1. ZrSiC2 in P63mc, -1.5% uniaxial strain along [0001]: r2SCAN static k value 17.4